DFT results

compound  system  theory  on-site IFC of Ga (isotropic) [eV/Å²]
cubic zinc(II) selenide  Ga at the Zn position (Ga_{Zn}), charge +1  DFT (r2SCAN)  9.4